- CH3OH* → CH3O* + H* on acac-precovered Ru(0001) (2.5 acac/nm²), 1.59 nm² cell, acac: acetylacetonate: harmonic transition-state theory on optB88-vdW//rev-vdW-DF2 (remark: the same calculation in rev-vdW-DF2 missed its lab check on clean surfaces' barriers) base-10 logarithm of the forward reaction rate constant in s⁻¹ at 200 °C 7.5, base-10 logarithm of the forward reaction rate constant in s⁻¹ at 300 °C 8.6, base-10 logarithm of the forward reaction rate constant in s⁻¹ at 400 °C 9.4, log10 of the reverse rate constant in s⁻¹ at 300 °C, per site at unit coverages 2.8
- bare GaN (10-10) substrate, N atom (bonded to 2 C and Sn; one of 2 alike) of intact adsorbed Sn(NMe2)4, coverage 1.01 per nm²: PBEsol ΔSCF on r²SCAN+rVV10 geometries (remark: its lab check passed, but had no case like this) BE(N 1s) relative to E_vac of the surface prior to adsorption (single-line experimental calibration) 403.17 eV, XPS chemical shift of N 1s from the substrate component 1.09 eV